Computed values

alpha-Al2O3, defect pair of germanium substituting for aluminum and zinc substituting for aluminum, charge +1, spin 1/2, about C1 symmetry, nucleus: O with 3 Al at 1.86 to 1.95 Å and 1 Zn at 1.92 Å, 3.93 Å from the atom with the most spin by DFT-HSE06 → p-orbital spin population in the atom's PAW sphere 0.147 electrons
ordered Hf0.5Zr0.5O2 (space group Pc), defect pair of nitrogen substituting for oxygen and nitrogen substituting for oxygen, polar orthorhombic phase, Hf and Zr in alternate (001) planes, charge +1, spin 1/2, on the O site with 1 Hf and 2 Zr at a mean 2.11 Å and the O site with 1 Hf and 2 Zr at a mean 2.11 Å, about C1 symmetry, nucleus: O with 2 Zr at 2.11 to 2.34 Å and 2 Hf at 2.14 to 2.16 Å, 2.53 Å from the atom with the most spin by DFT-HSE06 → p-orbital spin population in the atom's PAW sphere 0.006 electrons
quartz (SiO2) (space group P3_221), rhenium substituting for silicon, charge +1, spin 1, about C2 symmetry, nucleus: O with 1 Si at 1.66 Å and 1 Re at 1.82 Å, 1.82 Å from the atom with the most spin, mean of 2 alike by DFT-HSE06 → p-orbital spin population in the atom's PAW sphere 0.080 electrons
ferroelectric orthorhombic HfO2, defect pair of scandium substituting for hafnium and tantalum substituting for hafnium, charge +1, spin 1/2, about C1 symmetry, nucleus: O with 3 Hf at 2.01 to 2.23 Å, 2.57 Å from the atom with the most spin by DFT-HSE06 (remark: the electron may be partly the host's own) → p-orbital spin population in the atom's PAW sphere 0.075 electrons
monoclinic ZrO2 (space group P21/c), Cl on O's site next to Ge on Zr's site, charge 0, spin 1/2, on the O site with 3 Zr at a mean 2.09 Å, about C1 symmetry, nucleus: O with 1 Ge at 1.99 Å and 2 Zr at 2.09 Å, 1.99 Å from the atom with the most spin by DFT-HSE06 (remark: this charge is never the stable one) → p-orbital spin population in the atom's PAW sphere 0.039 electrons